{"compound": "In3AlBa2O8", "space_group": "P3", "method": "PBEsol+D3(BJ)", "CBM effective mass [m_e]": 0.30}
{"compound": "ZnMgGe2As4", "space_group": "Pc", "method": "HISS", "CBM effective mass [m_e]": 0.11}
{"compound": "AlCdPSe", "space_group": "R3m", "method": "PBEsol", "CBM effective mass [m_e]": 0.12}
{"compound": "CsRbCdSnCl6", "space_group": "R3", "method": "vdW-DF3-opt2", "CBM effective mass [m_e]": 0.37}
{"compound": "AlPGeS", "space_group": "P3m1", "method": "r2SCAN+D3(BJ)", "CBM effective mass [m_e]": 0.49}
{"compound": "AgScSiSe4", "space_group": "I-4", "method": "MS1", "CBM effective mass [m_e]": 0.81}
{"compound": "Ca2SnS3", "space_group": "Immm", "method": "PBEsol", "remark": "doubtful", "CBM effective mass [m_e]": 0.48}
{"compound": "Li2KCsTe2", "space_group": "P4mm", "method": "TASK", "CBM effective mass [m_e]": 0.62}
{"compound": "InAlLu2O6", "space_group": "P21/c", "method": "r2SCAN+rVV10", "CBM effective mass [m_e]": 0.39}
{"compound": "SrTlFCl2", "space_group": "P21/m", "method": "rev-vdW-DF2", "CBM effective mass [m_e]": 0.73}
{"compound": "Sr2BaS3", "space_group": "Immm", "method": "r2SCAN", "CBM effective mass [m_e]": 0.51}
{"compound": "Te4AsP3I4", "space_group": "P3m1", "method": "LDA", "remark": "doubtful", "CBM effective mass [m_e]": 0.19}